Calculated properties

[r²SCAN] alpha-LiAlH4: heat capacity per unit mass at constant volume and 298 K = 2.02 kJ/(kg K)
[r²SCAN] Cu3TaSe2S2 in Cmm2, orthorhombic, at 300 K: median heat-carrier MFP = 79 nm, median vg of heat-carrying phonons = 1.9 km/s, median relaxation time τ of the heat carriers = 37 ps
[r2SCAN+rVV10] AuAsS in Pca21: u_rms(Au) along a at 298 K = 0.154 angstrom, root mean square displacement (RMSD) of Au along the crystallographic b axis at 298 K = 0.081 angstrom, rms thermal displacement of Au atoms parallel to c at 298 K = 0.080 angstrom, u_rms(As) along a at 298 K = 0.132 angstrom, root mean square displacement (RMSD) of As along the crystallographic b axis at 298 K = 0.091 angstrom, rms thermal displacement of As atoms parallel to c at 298 K = 0.096 angstrom
[r2SCAN+U and HSE06] CaZnVF6 in P-31c, trigonal: total (electronic + ionic) dielectric constant = 6.0